Calculated properties

Fe5Rh6Cu [Cmmm]
functional: r²SCAN
states at the Fermi level per eV per atom of its element (Fe 3d): 0.20
states at the Fermi level per eV per atom of its element (Rh 4d): 0.079
states at the Fermi level per eV per atom of its element (Cu 3d): 0.066

C10H20O4 [P-1]
functional: HSE
calculated least direct gap: 7.07 eV
calculated band gap with spin-orbit coupling: 7.01 eV